Compound, Space group, Method, Theoretical lowest direct bandgap [eV]
trigonal Li3Ag14HBr18, "P31m, #157", HSE, 2.52